DFT results

At the DFT-LDA level, wurtzite AlN (P63mc) shows a theoretical Eg of 4.07 eV. In the lab, AlN (P63mc) shows a band gap of 6.2 eV (adamantine, 300 K). According to DFT (PBE), trigonal ordered CuIn0.5Al0.5O2 (P-3m1) has a ΔEf of -1.48 eV per atom. At the PBE+U level, Eu2Rh4Pt3In16 (Cmmm) shows a lattice constant a of 12.35 Å, a lattice constant b of 20.37 Å and a length of lattice vector c of 4.501 Å. At the DFT (PBE) level, trigonal Ga2AlSbAs2 (P3m1) shows an elastic stiffness coefficient c44 of 30.58 GPa. According to DFT (PBEsol), hexagonal TiCO4 (P63mc) has a ρ_calc of 2.104 g/cm^3, a mean nearest-neighbor separation of 1.445 Å, a lattice constant a of 5.177 Å, a length of lattice vector c of 8.423 Å and a ⟨d⟩ from the C site to its 4 NNs of 1.376 Å. At the hybrid DFT (HSE06) level, cubic AlB3P4 (P-43m) shows a theoretical smallest valence-to-conduction band gap at the same k-point of 1.622 eV. At the PET-OMAD-S+D3(BJ) (machine-learned potential) level, rhombohedral SbScSe2Te (R3m) shows a polycrystalline shear modulus in the Voigt-Reuss-Hill approximation of 31.60 GPa, a Hill-averaged Young's modulus of 78.59 GPa, an elastic stiffness coefficient c11 of 86.71 GPa, an elastic stiffness coefficient c12 of 23.89 GPa, an elastic stiffness coefficient c13 of 37.50 GPa and an elastic stiffness coefficient c33 of 90.32 GPa. At the DFT (PBE) level, monoclinic In2GeSiO7 (Cm) (remark: doubtful) shows a harmonic mean of the directional hole effective masses of 2.388 m₀. According to B3LYP, orthorhombic ordered Cd0.75Hg0.25S0.25Te0.75 (Pmm2) has a theoretical Eg of 1.19 eV. At the LDA (VWN) level, CaPt2Cd (Fm-3m) shows an avg. Fermi velocity vF of 6.573 10⁵ m/s. At the PBEsol0 level, trigonal GeC (P3m1) (biaxially strained by -1.5% in the (0001) plane) shows a theoretical Eg of 3.53 eV. According to SCAN, cubic Laves phase HfW2 (+3% [111] uniaxial strain) has a density of states within about 0.2 eV of the Fermi energy of 0.417 states/eV per atom.